When Al2B2GaP5 in R3m, rhombohedral is calculated with r2SCAN+rVV10 (remark: doubtful: it includes the strain energy of another functional's geometry), the formation enthalpy is -0.32 eV/atom.
We ran DFT-LDA on a 2D slab of MoSeTe in C2/m, monoclinic (1-layer) and found that its EA is 4.05 eV.
When ordered In0.5Al0.5N in Pna21, orthorhombic is calculated with LAK (remark: doubtful: it includes the strain energy of another functional's geometry), the formation enthalpy is -0.88 eV/atom.
We ran DFT (PBEsol) on neutral Va_Lu in Au2InLu in Fm-3m, cubic (32 atoms per supercell) and found that its N(E) within ~0.4 eV of E_F is 0.396 states/eV per atom.